Task: estimate the GGA-PBEsol result for HfNb6Ti in Cmmm, no. 65 (remark: doubtful).
Answer: electron-phonon coupling constant λ 1.884 and electrons' mean free path at 300 K 1.251 nm

Task: estimate the DFT-LDA result for NTa2 in P6_3/mmc, no. 194.
Answer: density of states within about 0.2 eV of the Fermi level 0.483 states/eV per atom

Task: estimate the TASK result for HfS3SeTi in Cm, no. 8.
Answer: computed band gap 0.50 eV

Task: estimate the HSE03 result for Y4RuCo in I422.
Answer: volume 23.9 Å³/atom

Task: estimate the HSE06 hybrid DFT result for KNaSe in P4/nmm, no. 129.
Answer: density 2.498 g/cm³, mean distance to the nearest neighbour 2.937 Å, lattice constant a 4.812 Å, lattice constant c 8.101 Å and mean distance from the K site to its 4 nearest neighbours 3.208 Å

Task: estimate the GGA-PBEsol result for BaCa2IrLa in P4/mmm, no. 123.
Answer: bulk modulus 35 GPa

Task: estimate the PET-OMat-S (machine-learned potential) result for Ti2NP in P63/mmc.
Answer: formation energy -1.44 eV/atom

Q: What does HSE06 hybrid DFT give for Co7Rh in Fm-3m, no. 225 (remark: doubtful: the run may have ended in a false, metastable or unconverged electronic or spin state)?
A: The magnetic moment is 1.82 μB/atom.

Task: estimate the MS-B86bl result for AgCu5 in F-43m, no. 216.
Answer: computed band gap 0.00 eV

Q: What does GGA-PBEsol give for antiperovskite Ca3OSn in Pm-3m, no. 221 (-4.5% uniaxial strain along [111], other dimensions held)?
A: The energy relative to the unstrained cell is 19.89 meV/atom and the uniaxial stress, positive in tension is -6.655 GPa.

Q: What does N12 give for Br4KRb2Tl in P2/m, no. 10?
A: The static dielectric constant is 8.5.

Task: estimate the PET-OMAD-S (machine-learned potential) result for La2NSnY in P4/mmm, no. 123 (remark: without LO-TO splitting).
Answer: highest zone-center phonon 306 cm-1